## AgAuInBSe4 (I-4)
DFT (PBEsol) results
remark: doubtful: the cell and its end members may not have kept one structure
mixing energy relative to Ag2InBSe4 and Au2InBSe4 in the I-4 structure: -0.777 meV/atom